(111) facet of Pd / PBEsol / d-band center εd (top-layer Pd, vs. EF): -1.79 eV